{"formula": "Sc8Ta(001) surface", "sg": "I4/mmm", "case": "9.0 Å slab", "xc": "HSE03", "average DOS within approximately ±0.2 eV of the Fermi level [states/eV per atom]": 1.148}
{"formula": "Bi2Ge2O7", "sg": "C2/m", "xc": "SevenNet-l3i5 (machine-learned potential)", "formation energy from the elements [eV/atom]": -1.49}